Calculations on V_O + N near the interface of a-Al₂O₃ on a-InGaZnO₄ (d_int = 1.5 Å (in a-InGaZnO₄, from interface #1)) with HISS (remark: one site in one model; a nearby site is lower; a lower state of another sort isn't counted; the same calculation in HSE06 missed its lab check) yield an E_t − E_v (+3/+2), a-InGaZnO₄ of 2.22 eV.